HBr adsorbed on monolayer WSe₂ (freestanding), molecular adsorption, coverage 0.66 nm⁻² / r2SCAN+rVV10 / net atoms-in-molecules (Bader) charge on the adsorbate -0.03 e / change in vacuum level on adsorption 0.21 eV
CHCHCHCCH on Hf/N-terminated HfN(100) / rev-vdW-DF2 (remark: the program warned about an electronic state) / net QTAIM charge on the adsorbate -1.30 e / adsorption-induced work function change at a coverage of one adsorbate per 1.03 nm² 0.47 eV / upper end of the adsorbate's harmonic vibrational spectrum 3058 1/cm
cyclo-C(CHC)CCCHCH adsorbed on Ir(111) / rev-vdW-DF2 / net QTAIM charge on the adsorbate -0.56 e / adsorption-induced work function change at a coverage of one adsorbate per 1.03 nm² -1.07 eV / upper end of the adsorbate's harmonic vibrational spectrum 3127 1/cm
CH₃CH(CH₂)NC(CH₃)NC(CH₂)CH₂* on Cu(111) / rev-vdW-DF2 / net QTAIM charge on the adsorbate -0.89 e / adsorption-induced work function change at a coverage of one adsorbate per 1.41 nm² -0.96 eV / upper end of the adsorbate's harmonic vibrational spectrum 3114 1/cm
Si₂Cl₆/α-cristobalite SiO₂(101), single-silanol density 4.9 nm⁻², molecular adsorption, coverage 0.61 nm⁻² / r2SCAN+rVV10 / net atoms-in-molecules (Bader) charge on the adsorbate 0.02 e / change in vacuum level on adsorption 0.00 eV
pyridine adsorbed on 4H-SiC(0001), with one OH on each top Si atom, molecular adsorption, coverage 1.02 nm⁻² / r2SCAN+rVV10 (remark: an idealized termination) / net atoms-in-molecules (Bader) charge on the adsorbate 0.06 e / change in vacuum level on adsorption -0.69 eV
Hf(NMe2)4 adsorbed on bare AlN(10-10), coverage 0.59 per nm², intact / r2SCAN+rVV10 (remark: partly dissociated, with a bond stretched by over 18%) / net atoms-in-molecules (Bader) charge on the adsorbate -0.44 e / change in vacuum level on adsorption -0.87 eV
CHCCH adsorbed on Mo(321) / rev-vdW-DF2 / net QTAIM charge on the adsorbate -1.52 e / adsorption-induced work function change at a coverage of one adsorbate per 1.11 nm² -0.07 eV / upper end of the adsorbate's harmonic vibrational spectrum 3044 1/cm